At the r²SCAN-D4//PBE0-D3(BJ) level, gaseous [MnBr2]2 (remark: a ground state's spin is unsure) shows an energy of the undecet relative to the singlet of 10.5 kJ/mol.

According to ωB97M(2)//PBE0-D3(BJ), gaseous [MnCl2]2 (remark: a ground state's spin is unsure) has an energy of the undecet relative to the singlet of 5.7 kJ/mol.

At the r²SCAN-D4//PBE0-D3(BJ) level, gaseous [MnI2]2 (remark: a ground state's spin is unsure) shows an energy of the undecet relative to the singlet of 12.7 kJ/mol.